Computed values

| Crystal | Space group | Method | Result |
|---|---|---|---|
| Ge1 O4 Ti1 | #119 | r2SCAN | effective mass of electrons in the (001) plane 0.80 m₀ |
| Bi1 Cl8 K1 Mn2 | #2 | r2SCAN+U+rVV10 | VBM-referenced center of mass of the occupied Mn 3d partial DOS -2.86 eV; Cl 3p PDOS per atom integrated over occupied states 5.6; VBM-referenced center of mass of the occupied Cl 3p partial DOS -2.14 eV |
| Cu2 Pd1 Ti1 Zn1 | #11 | r2SCAN | principal EFG component Vzz at the Ti site 2.32 ×10²¹ V/m²; asymmetry parameter of the electric field gradient at Ti 0.68; magnitude of e²qQ/h at the Ti site 13.9 MHz; frequency of the uppermost Ti NQR line 2.83 MHz; principal EFG component Vzz at the Pd site -4.68 ×10²¹ V/m²; asymmetry parameter of the electric field gradient at Pd 0.39 |
| Mo2 S4 Te2 W1 | #156 | HSE06 | theoretical band gap including spin-orbit coupling 0.00 eV |